Calculated properties

## non-crystalline SiO2 with 4.1 surface OH per nm², reaction O-H* + O-WCl5* → (O)2WCl4* + HCl (later ligand exchange; following O-H* + WCl6 → O-WCl5* + HCl; the grafted W is bonded to one O of the surface), 1.45 nm² cell
r2SCAN+rVV10 results
remark: this method missed its lab check on barriers; may be largely strain; one patch of a glass that a learned potential made
Ea: 1.86 eV
reverse activation energy from the adsorbed products: 1.35 eV